K3YLu2Te6 [C2/m] / DD-r2SCANH / theoretical band gap 2.54 eV
Hg₂Li₂PSb [R3m, no. 160], under uniaxial strain of -0.5% in the [11̄00] direction / PET-MAD-S 1.6 (machine-learned potential) / lowest optical phonon at the zone centre (negative if imaginary) 22.80 cm⁻¹
BaBi₂Na₄ [R3̄m, no. 166] / DFT-PBEsol / elastic constant C44 11.42 GPa / Poisson's ratio (Hill average) 0.235 / longitudinal speed of sound in a polycrystal 2.907 km/s / transverse speed of sound in a polycrystal 1.710 km/s / elastic Debye temperature 177.2 K
Co₂Ga₃Ti₃ [P6̄2m, no. 189] / DFT-HSE06 / formation energy -0.40 eV/atom
MgSe₄Tl₂ [P4̄2m, no. 111], lattice fixed to that of MgIn₂Se₄ / DFT-HSE06 / theoretical smallest direct gap 1.093 eV
Pb₄S₂SeTe [I4̄m2, no. 119] / MS-B86bl (remark: doubtful: the gap is so narrow that the bands may be inverted) / hole mass (harmonic mean over directions) 0.113 m_e
barium aluminum tantalate (Ba₂AlTaO₆) [Fm3̄m, no. 225] / DFT-HSE06 / theoretical band gap 5.11 eV
Nb₃S₇SeSn [P3m1, no. 156] / r2SCAN+D3(BJ) / formation energy -0.97 eV/atom
CdPbSnTe₃ [Imm2, no. 44] / DFT-PBEsol / formation energy -0.30 eV/atom
L12 InPt₃, ε_biax = +1.6% in the (111) plane / DFT (LDA) / density of states within about 0.2 eV of the Fermi level 0.731 states/eV per atom / mean Fermi velocity 4.019 10⁵ m/s / energy relative to the unstrained cell 8.357 meV/atom / mean in-plane stress, positive in tension 5.336 GPa
CrRbS₂ [R3m, no. 160], ε_biax = -1% in the (101̄0) plane / DFT-PBEsol / net magnetic moment 0.75 μB/atom
MgSe₅Sn₄ [C2/m, no. 12] / DFT-r2SCAN / volume 26.3 Å³/atom
La4Y2O9 [P-3m1] / r2SCAN+D3(BJ)-ATM / volume 15.4 Å³/atom
AlInLi₂S₃Se [P1, no. 1] / DFT-PBEsol / lowest optical phonon at the zone centre (negative if imaginary) 82.70 cm⁻¹ / mean electronic relative permittivity 5.008 / long-wavelength refractive index (mean over directions) 2.238
BiBr₆Li₂Na [R3̄, no. 148], under biaxial strain of +2.25% in the (0001) plane, other dimensions fixed / DFT-r2SCAN / lowest optical phonon at the zone centre (negative if imaginary) 40.95 cm⁻¹ / mean electronic relative permittivity 3.429 / long-wavelength refractive index (mean over directions) 1.852 / birefringence (extraordinary less ordinary index) -0.178
NbTaV [P3m1, no. 156] / DFT-r2SCAN / resistivity times mean free path, ρλ (in the basal plane) 6.023 10⁻¹⁶ Ω m² / resistivity times mean free path, ρλ (along c) 5.655 10⁻¹⁶ Ω m²
CuGaO₆W₂ [R3, no. 146] / HSEsol+SOC / density of states within about 0.2 eV of the Fermi level 0.349 states/eV per atom
F₂HTl [R3̄m, no. 166], +1% [0001] uniaxial strain, lateral dimensions fixed / DFT-PBEsol / energy relative to the unstrained cell 0.219 meV/atom / uniaxial stress, positive in tension 0.365 GPa
Ge₂NbO₈Sc [I4̄m2, no. 119] / DFT-PBEsol / volume 11.2 Å³/atom
Ca₃GaO [Pm3̄m, no. 221] / DFT-r2SCAN / volume 21.7 Å³/atom
C₅MoSi₂W₂ [P3m1, no. 156] / BLYP / density of states within about 0.2 eV of the Fermi level 0.428 states/eV per atom
vanadium ditelluride (VTe₂) [P3̄m1, no. 164] / vdW-DF2 / density of states within about 0.2 eV of the Fermi level 1.015 states/eV per atom / mean Fermi velocity 1.709 10⁵ m/s / spin polarisation near the Fermi level 77.38 % / largest spin moment on one atom 1.423 μB
Li2GaBS4 [I-4] / PET-OMat-S (machine-learned potential) / elastic constant C44 41.66 GPa / Poisson's ratio (Hill average) 0.278 / longitudinal speed of sound in a polycrystal 5.875 km/s / transverse speed of sound in a polycrystal 3.258 km/s / elastic Debye temperature 414.5 K
Cd₂MgSe₄Zn [R3m, no. 160] / DFT-PBEsol / mean electron effective mass 0.09 m_e